First-principles data

C14H14Br4O5 (P-1) by r2SCAN + SOC => energy separation of the spin-split valence bands 0.00 meV, linear-in-k valence-band spin-splitting parameter 0.00 eV Å, conduction band spin-splitting energy 0.00 meV, spin-splitting coefficient α for conduction electrons 0.00 eV Å